Computed values

r2SCAN and r2SCAN+rVV10 run on ZnIn2Te3S (space group P1) (remark: signs depend on the cell's orientation) finished: ionic contribution to the electro-optic coefficient r63 = -1.07 pm/V, ionic contribution to the electro-optic coefficient r52 = -0.53 pm/V, ionic contribution to the electro-optic coefficient r41 = -0.34 pm/V, ionic contribution to the electro-optic coefficient r53 = 0.73 pm/V, ionic contribution to the electro-optic coefficient r13 = 0.66 pm/V, ionic contribution to the electro-optic coefficient r31 = 0.03 pm/V